First-principles data

Silicon substituting for yttrium adjacent to an oxygen vacancy in cubic yttria (charge -3, on the Y site with 6 O at 2.25 to 2.33 Å, atom: O with 1 Si at 1.77 Å and 3 Y at 2.23 to 2.35 Å, 1.8 Å from the defect) was studied in r2SCAN ΔSCF (remark: such values missed their lab check), where its O 1s core-level shift relative to the perfect crystal equals -0.23 eV, its O 1s initial-state CLS vs. defect-free bulk equals -0.15 eV and its final-state relaxation contribution to the O 1s BE shift from the perfect-lattice value equals -0.08 eV.

The O atom (of those within 4 Å) whose 1s level changes most at interstitial H (charge -1) in amorphous In-Ga-Zn oxide (In:Ga:Zn = 1:4:1) was studied in HSE06 ΔSCF on r2SCAN geometries (remark: not checked against measurements; a learned potential made the glass; without the cell's charged background, about 0.2 eV higher per unit of positive charge; some sites include a lasting rearrangement of the glass; most sites probably have a lower form), where its O 1s core-level shift (CLS) from the mean O 1s binding energy of the defect-free film, averaged over the 4 sites with 1 In and 2 Ga nearest neighbours equals -0.53 eV and its ΔEB(O 1s) relative to the O average in the defect-free film (mean of the 4 sites coordinated to 1 In, 2 Ga and 1 Zn) equals -0.22 eV.

Within r2SCAN ΔSCF, an O atom (neighbours In at 2.07 Å (which has 5 O), In at 2.12 Å (4 O), In at 2.16 Å (5 O); 2.63 Å from the defect) at interstitial H (charge -1; as H on metal; nearest metals Ga at 1.6 Å, In at 2.1 Å, In at 2.9 Å, Zn at 3.4 Å and Ga at 3.7 Å) in amorphous In-Ga-Zn oxide (In:Ga:Zn = 2:1:3) (remark: not checked against measurements; a learned potential made the glass; usually not the lowest form at this charge; includes a lasting rearrangement of the glass; without the cell's charged background, about 0.2 eV higher per unit of positive charge) is found to have a core-electron binding energy shift ΔCEBE of O 1s from the O mean in the defect-free film of -0.89 eV.

Within LAK ΔSCF on r2SCAN geometries, an O atom (neighbours Zn at 1.90 Å (which has 4 O), Zn at 1.92 Å (4 O), Zn at 1.96 Å (4 O), Zn at 2.34 Å (4 O); 2.35 Å from the defect) at an O vacancy (charge 0; the missing O was bonded to 1 Ga and 3 Zn; nearest metals Zn at 1.5 Å, Ga at 1.6 Å, Zn at 2.0 Å, Zn at 2.7 Å and Zn at 3.5 Å) in amorphous In-Ga-Zn-O (In:Ga:Zn = 1:3:6) (remark: not checked against measurements; a learned potential made the glass) is found to have a core-electron binding energy shift ΔCEBE of O 1s from the O mean in the defect-free film of -0.13 eV.